Simulation summary

- Rh4NiRuAl6 (I4/mmm): GGA-PBEsol (remark: without LO-TO splitting) highest Γ-point phonon frequency 398 cm^-1